Computed values

the reaction AlH(CH3)2F* → AlH(CH3)F* + CH3* on Al/Ir-terminated IrAl(110) by r2SCAN+rVV10//rev-vdW-DF2 (remark: the same calculation in rev-vdW-DF2 missed its lab check; a bond is so stretched that an adsorbate may be little more than its pieces) => activation barrier from the adsorbed reactant 0.19 eV
zincblende GaP, F_P center, neutral, F relaxed off the site, like an interstitial beside a vacancy, 1e20 defects/cm³ by r2SCAN + T-matrix and Boltzmann transport (remark: this method missed its lab check) => lattice thermal conductivity at 300 K (free paths limited by boundaries to 20 nm) 5.43 W/(m K), lattice thermal conductivity at 300 K (free paths limited by boundaries to 100 nm) 10.0 W/(m K), lattice thermal conductivity at 300 K (free paths limited by boundaries to 1000 nm) 17.5 W/(m K)